{"compound": "monoclinic HfO2", "system": "(V(O)–Sc(Hf)) defect complex, charge +2, spin 1/2, on the O site with 3 Hf at a mean 2.08 Å, about C1 symmetry, nucleus: Hf with 7 O at 2.04 to 2.31 Å, 2.31 Å from the atom with the most spin", "method": "DD-PBE0 on HSE06 geometries", "remark": "the isotropic part lacks core polarization", "A_iso(¹⁷⁷Hf) [MHz]": -15.2, "¹⁷⁷Hf anisotropic hyperfine parameter b (A∥ = a + 2b) [MHz]": -0.48}
{"compound": "HfZrO4", "space_group": "Pc", "system": "(Ta(Hf)–La(Zr)) defect complex, polar orthorhombic phase, Hf and Zr in alternate (001) planes, charge +1, spin 1/2, about C1 symmetry, nucleus: Hf with 7 O at 2.02 to 2.28 Å, 4.02 Å from the atom with the most spin", "method": "PBEsol on HSE06 geometries", "remark": "a lower, rearranged state exists; the isotropic part lacks core polarization", "A_iso(¹⁷⁷Hf) [MHz]": 8.39, "¹⁷⁷Hf anisotropic hyperfine parameter b (A∥ = a + 2b) [MHz]": 5.36}